formula  space group  system  experiment  theory  remark  result
(0 1 0) VMo₃ surface  Cmmm, orthorhombic  6.6 Å film  -  PBEsol  -  computed bandgap energy 0.00 eV
NiNb2S5  Cmcm  sheet, 2 layers  -  PBE+D3(BJ)  -  DOS near E_F (about ±0.2 eV) 0.219 states/eV per atom
ordered PbZr₀.₅Ti₀.₅O₃  P4mm, tetragonal  neutral Zr(Pb) (site 2 of 2), 30-atom cell, from the pure elements  -  PBE  doubtful: it includes the strain energy of another functional's geometry  E_f -1.72 eV
Re2Ni4GaAl  C2/m  (100) surface, 3.5 Å film  -  r2SCAN  -  computed bandgap energy 0.00 eV
ordered Zr₀.₅Ti₀.₅SeTe  Pm, monoclinic  2D form, 2 layers  -  optB88-vdW  doubtful  electron work function 5.10 eV
PtPd₅Si₃  Cm, monoclinic  neutral Si(Pd) (site 2 of 3), 27-atom cell, from the pure elements  -  RPBE  doubtful: it includes the strain energy of another functional's geometry  E_f 2.63 eV
HfZrN2Cl2  C2/m  sheet, 2 layers  -  rev-vdW-DF2  -  harmonic mean of the directional hole effective masses 2.054 mₑ
Sn₃PbS₄  Pm-3m, cubic  -  -  PBEsol  -  G_Hill 32.41 GPa; E_VRH 82.99 GPa; VRH Poisson's ratio 0.280; v_L (polycrystal) 4.217 km s⁻¹; polycrystalline transverse sound velocity 2.330 km s⁻¹; Debye temperature derived from elastic moduli 267.8 K
HfTiSi2  Pmc21  -  -  PBEsol  -  volume 15.8 Å³/atom
ordered Mg₀.₆Zn₀.₄O  R-3m, rhombohedral  neutral V(Zn), 40-atom cell  -  PBE+D3(BJ)  -  computed largest gap near E_F 2.757 eV; computed highest occupied to lowest unoccupied eigenvalue gap 0.000 eV
CrFe2  Fmmm  (001) surface, 17.8 Å film  -  PBE  not the ground state  DOS near E_F (about ±0.2 eV) 1.009 states/eV per atom; spin polarisation in the vicinity of the Fermi level 22.72 %; highest spin magnetic moment among all atomic sites 2.153 μB
(0 1 0) ordered In₀.₅Ga₀.₂₅Al₀.₂₅As surface  Cm, monoclinic  6.3 Å film  -  PBE  -  ionization potential (IP) 5.05 eV
ordered In₀.₂₅Ga₀.₂₅Al₀.₅Sb  Cm, monoclinic  Te(Sb) (next to 3 Al and 1 In), 6.25% Te  -  WC  -  computed largest gap near E_F 0.311 eV; computed highest occupied to lowest unoccupied eigenvalue gap 0.000 eV
ordered Na₀.₅Li₀.₅TaO₃  R3, rhombohedral  -  -  PBEsol  -  G_Hill 38.54 GPa; E_VRH 100.4 GPa; single-crystal elastic constant C11 221.3 GPa; single-crystal elastic constant C12 115.7 GPa; single-crystal elastic constant C13 25.05 GPa; single-crystal elastic constant C33 96.53 GPa
Co₃Sn₂S₂  R-3m, rhombohedral  Br(S), 1 in 8  -  PBE  -  total magnetization of the cell 5 μB; highest spin magnetic moment among all atomic sites 0.588 μB
(11-20) AlTaCSi surface  R3m, rhombohedral  7.6 Å film  -  AM05  -  DOS near E_F (about ±0.2 eV) 0.205 states/eV per atom
indium monotelluride  I4/mcm, tetragonal  Sb(In) (10-fold site), 1 in 16  -  PET-OMat-S (machine-learned potential)  -  substitution energy 1.63 eV
In₃Al₃As₅P  Cm, monoclinic  -  -  PBEsol  -  harmonic mean of the directional hole effective masses 0.159 mₑ; mixing enthalpy with respect to Cm InAlAs₂ and Cm InAlP₂ 2.576 meV atom⁻¹
(1 0 0) alpha-PbO2-type tin dioxide surface  Pbcn, orthorhombic  7.2 Å film  -  rigid-ion Morse (force field)  -  surface energy γ 2.63 J/m²
open-framework silicon (Si24)  -  (0 0 1)-oriented surface, 6.3 Å film, hydrogen-capped  -  PBE  -  EA 3.79 eV
Sc₅InN₆  C2/m, monoclinic  C(N) (next to 1 In and 5 Sc), 1 in 12  -  r2SCAN  doubtful: it includes the strain energy of another functional's geometry  substitution energy 3.95 eV
(11-20) BeZnSTe surface  R3m, rhombohedral  7.8 Å film  -  PET-OMat-S+D3(BJ) (machine-learned potential)  -  surface energy γ 0.15 J/m²
ZnGePAs  R3m, rhombohedral  neutral V(Zn), 28-atom cell  -  PBEsol  -  DOS near E_F (about ±0.4 eV) 0.203 states/eV per atom
W4S5Se3  Cm  neutral Se vacancy (site 2 of 3), 24-atom cell, from the pure elements  -  PBE+D3(BJ)  -  E_f 3.05 eV
graphite (carbon)  P6₃/mmc, hexagonal  2D form, 3 layers  -  rev-vdW-DF2  -  energy of cleavage 0.44 J/m²
(11-20) TiV₃Al₂C₂ surface  P3m1, trigonal  5.8 Å film  -  PBEsol  -  electron work function 3.79 eV
Sc₄Pd₃PtSb₄  P-43m, cubic  -  -  r2SCAN  -  G_Hill 52.93 GPa; E_VRH 137.2 GPa; maximum phonon frequency at Γ (simulation cell) 245.2 1/cm; mixing enthalpy with respect to F-43m ScPdSb and F-43m ScPtSb 1.865 meV atom⁻¹; VRH Poisson's ratio 0.296; v_L (polycrystal) 4.876 km s⁻¹
α-CdSO4  Pmn21  In substituting for Cd, 1 in 4  -  AM05+U  doubtful  total magnetization of the cell 0.331 μB; highest spin magnetic moment among all atomic sites 0.150 μB
(1 0 0) CeFeCoGe₂ surface  I-4m2, tetragonal  6.0 Å film  -  PBEsol  doubtful  mean distance to the closest neighbouring atom 2.350 angstrom; extent of the slab's atomic coordinates along the surface normal 4.585 angstrom; minimum nearest-neighbour distance 2.200 angstrom
niobium nitride  P-3m1, trigonal  Cl(N), 1 in 18  -  r2SCAN  -  substitution energy 3.33 eV
(11-20) TiNiSi₄ surface  R-3m, rhombohedral  7.3 Å film  -  r2SCAN  -  surface energy γ 1.55 J/m²
rocksalt titanium nitride  -  -  formation enthalpy = -80.5 kcal/mol (face-centred cubic)  AM05  doubtful: it includes the strain energy of another functional's geometry  E_f -2.05 eV per atom